First-principles data

Formula; Symmetry; Functional; Phonon contribution to the basal-plane electrical resistivity at 300 K [μΩ·cm]; Phonon contribution to the c-axis resistivity at 300 K [μΩ·cm]; Electron-phonon coupling strength λ; 300 K electron mean free path [nm]
CaCu5-type LaCu5; P6/mmm; PBEsol; 31.71; 14.22; 0.453; 5.337